rev-vdW-DF2 predicts that the dissociation of adsorbed CH3C(O)O into adsorbed CH3CO and O on Pt(111) has a r(C···O) of the scissile bond in the transition structure of 1.94 Å, an abs(ν_imag) at the TS, rigid slab of 252 cm-1, a q_Bader(ads) at the TS of -0.66 e and a ZPVE correction to the forward barrier height of -0.07 eV.
LC-ωPBE-D3(BJ)/SMD//B3LYP-D4 gives neutral Ti–O bond hydrolysis in Ti(OH)3–OTi(OH)3 (TiO2 cluster model) in water (no further explicit solvent waters, etchant at 1 M, hydrolysis pathway) (remark: this method missed its lab check; the metal has fewer neighbors than in many solids, so may react far more easily than its film; the metal may hold too few waters; ωB97M-V's barriers on metals are below measured ones; forms with a further bridge, which can be much lower, were left out) a maximum Gibbs energy rise from the reactants or any minimum to a later transition state at 25 °C of 48.7 kJ/mol and a common logarithm of the transition-state theory (TST) rate per bond per second in pure water at 25 °C of 4.3.
r2SCAN+rVV10//rev-vdW-DF2 gives the bond-breaking step MoCl5* → MoCl4* + Cl* on aluminum-precovered molybdenum (321), 5.4 Al nm⁻² (simulation cell of 1.11 nm² in the surface plane) (remark: the same calculation in rev-vdW-DF2 missed its lab check on clean surfaces' barriers; the clean surface was searched harder than the layer; the clean surface's value is doubtful; the top lies below the separated reactants or products) a transition-state destabilization relative to the clean surface, both energies referenced to the gas (positive = less stable) of 2.42 eV.
r2SCAN predicts that W substituting for Co at the coincidence interface of Si-terminated CoSi2(111) with Ru(0001) (one solute atom per 0.86 nm², matched at 7:13 surface cells, rotated by 5.2°, Ru strained by 2% and 2%) (remark: this method missed its lab check; an idealized interface, with no sites tried inside the Ru; the conductor would break within itself first) has a ΔW_sep per solute atom (Rice-Wang), solute on the Ru fracture surface, negative for embrittlement of 2.11 eV and a change in ideal work of separation per area, solute remaining on the Ru surface of 0.39 J/m².